| Formula | Space group | System | Theory | Surface energy per unit area [J/m^2] |
|---|---|---|---|---|
| Ta4MoC4 | I4/m | (100) surface, 6.9 Å film | PET-OMAD-S (machine-learned potential) | 2.79 |